Computed values

| Formula | Case | Theory | Remark | Shortest Hf–O bond length [Å] | Distance from Hf to its farthest bonded O neighbor [Å] | Surface–adsorbate Hf–Cl bond length [Å] |
|---|---|---|---|---|---|---|
| hydroxylated monoclinic HfO2(-111), with 2.3 terminal OH and 2.3 bridging OH per nm² | surface Hf atom (bonded to 6 O, and to Cl of the adsorbate; 1.6 Å below the adsorbate-free surface's top heavy atom; one of 2 alike) beside intact adsorbed HfCl4, coverage 0.76 per nm² | r2SCAN+rVV10 | partly dissociated, with a bond stretched by over 18%; at best metastable, as a reacted form is lower; a bond of the surface opens | 2.00 | 2.30 | 2.65 |